formula	system	method	As-Ga distance at the transition state (a bond that the reaction forms) [Å]	H-Sb distance at the transition state (a bond that the reaction forms) [Å]	As-H distance at the transition state (a bond that the reaction breaks) [Å]	lower bound on the transition state's imaginary frequency [cm-1]
clean GaSb(110)	reaction AsH3(g) → AsH2* + H* (dissociative adsorption; AsH2 goes to the Ga atom and H to the Sb atom) at two bonded surface atoms (bare Ga and bare Sb), 1.58 nm² cell	r2SCAN+rVV10	2.60	2.10	2.07	583